Formula & Case & Method & Remark & Result \\
\hline
cubic TiC(100) deposited on cubic Si(100) & - & r²SCAN+rVV10 & - & shortest interatomic distance across the interface 1.86 Å; interface dipole 0.06 eV \\
C54-TiSi$_{2}$(311)/Si(111) interface with interstitial F & 1.3×10¹⁴/cm² & DFT (r2SCAN) & another sort of site lies lower; an idealized interface; this method failed its lab check & change in n-type Schottky barrier height (doped − undoped) 0.01 eV \\
β-Ga$_{2}$O$_{3}$(001) covered by Ti$_{2}$Ga$_{3}$ & - & r²SCAN with HSE06 band edges & this method failed its lab check & E$_{c}$ − E$_{F}$ at the interface 0.00 eV; E$_{F}$ − E$_{v}$ at the interface 4.18 eV \\
Ta(110)/rock salt-type NaF(001) interface & - & r²SCAN+rVV10 & - & interfacial distance 2.51 Å \\
SiGe(001) covered by YPt$_{2}$ & - & r²SCAN with HSE06 band edges & this method failed its lab check & E$_{c}$ − E$_{F}$ at the interface 0.64 eV; E$_{F}$ − E$_{v}$ at the interface 0.39 eV \\
cubic HfW$_{2}$(111) deposited on orthorhombic CaTi$_{2}$O$_{4}$(001) & - & r²SCAN+rVV10 & - & separation work 3.29 J m-2; shortest interatomic distance across the interface 2.07 Å; ΔΦ (HfW$_{2}$ relative to CaTi$_{2}$O$_{4}$) 0.95 eV \\
orthorhombic Zr$_{2}$Se(100) deposited on cubic Sr$_{3}$SnO(110) & - & r²SCAN+rVV10 & - & separation work 0.72 J m-2; shortest interatomic distance across the interface 2.91 Å; ΔΦ (Zr$_{2}$Se relative to Sr$_{3}$SnO) 2.08 eV \\
cubic TiC(100) deposited on orthorhombic BaI$_{2}$(100) & - & r²SCAN+rVV10 & this method failed a lab check: work of separation & separation work 0.29 J m-2 \\
Ge/Sc$_{2}$Si$_{2}$O$_{7}$ interface & - & DFT (r2SCAN) & a learned potential made the glass; this method failed its lab check & dielectric film density 2.704 g/cm3; high-frequency dielectric constant of the insulator 2.813 \\
amorphous Zr0.9Dy0.1O1.95 on 4H-SiC & - & DFT (r2SCAN) & a learned potential made the glass & dielectric film density 5.564 g/cm3; high-frequency dielectric constant of the insulator 4.423 \\
1L-In2Se3-down/1L-In2Se3-up & - & r²SCAN+rVV10 with HSE06 band edges & unreliable, as it has next to no gap; this method failed a lab check: barrier for holes & valence band offset (In$_{2}$Se$_{3}$-up relative to In$_{2}$Se$_{3}$-down) -1.236 eV \\
Fm-3m Co2MnSi(110) on P4/nmm SrTiN2(001) & - & r²SCAN+rVV10 with HSE06 band edges & this method failed a lab check: a barrier's change between two metals on one substrate & E$_{c}$ − E$_{F}$ at the interface 0.86 eV; E$_{F}$ − E$_{v}$ at the interface 1.06 eV \\
H-terminated diamond(001) covered by W & - & r²SCAN with HSE06 band edges & this method failed its lab check & E$_{c}$ − E$_{F}$ at the interface 4.52 eV; E$_{F}$ − E$_{v}$ at the interface 0.78 eV \\
interface between crystalline HfTaN$_{2}$ and Al$_{2}$O$_{3}$, with 2 interfacial O atoms per nm² & - & r²SCAN with HSE06 band edges & a learned potential made the glass; doubtful & E$_{F}$ − E$_{v}$ at the interface 2.948 eV \\
interface between crystalline Ni and ZrO$_{2}$, with 7 interfacial O atoms per nm² & - & DFT (r2SCAN) & a learned potential made the glass & vacuum WF of the gate electrode with the dielectric removed 6.452 eV; unrelaxed W$_{sep}$ 2.374 J m-2 \\
Pm-3m CoAl(110) on I-42d CuGaS2(101) & - & r²SCAN+rVV10 & - & shortest interatomic distance across the interface 2.20 Å; interface dipole -0.05 eV \\
ZnO/Mg$_{0.375}$Zn$_{0.625}$O heterostructure, coherently strained to (0001)-oriented Al$_{0.25}$Ga$_{0.75}$N & - & HSE06 + spin-orbit coupling & this method failed a lab check: barrier for holes & valence band offset (ZnO relative to Mg$_{0.375}$Zn$_{0.625}$O) 0.360 eV \\
crystalline Zr3NbC4 on amorphous ZrO2 with 7 O/nm² between them & - & DFT (r2SCAN) & a learned potential made the glass; this method failed its lab check & effective work function 3.609 eV \\
hexagonal Tl(0001) deposited on orthorhombic LaGaO$_{3}$(110) & - & r²SCAN+rVV10 & - & shortest interatomic distance across the interface 2.65 Å; interface dipole 0.49 eV \\
interfacial bismuth impurity on silicon lattice sites, NiSi(101) on Si(111) & 1.95×10¹⁴/cm² & hybrid DFT (HSE06) & an idealized interface; the same calculation in r2SCAN failed its lab check & dopant segregation energy (interface minus Si bulk) -1.12 eV; ΔE$_{seg}$ (NiSi bulk → interface) -1.67 eV; partitioning energy (bulk NiSi minus bulk Si) 0.54 eV; change in n-type Schottky barrier height (doped − undoped) 0.03 eV \\
GaN(10$\bar{1}$0) covered by HfGa$_{3}$ & - & r²SCAN with HSE06 band edges & this method failed its lab check & E$_{c}$ − E$_{F}$ at the interface 0.56 eV; E$_{F}$ − E$_{v}$ at the interface 2.59 eV \\
hexagonal Ti$_{2}$InN(0001) deposited on cubic AgI(111)B & - & r²SCAN+rVV10 & - & shortest interatomic distance across the interface 2.76 Å; interface dipole 0.32 eV \\
Pm-3m TaIr3(100) on Fm-3m NaCl(100) & - & r²SCAN+rVV10 with HSE06 band edges & this method failed a lab check: a barrier's change between two metals on one substrate & E$_{c}$ − E$_{F}$ at the interface 2.04 eV; E$_{F}$ − E$_{v}$ at the interface 4.65 eV \\
interface between crystalline OsZn and Al$_{2}$O$_{3}$ & - & DFT (r2SCAN) & a learned potential made the glass & vacuum WF of the gate electrode with the dielectric removed 4.870 eV; unrelaxed W$_{sep}$ 1.280 J m-2 \\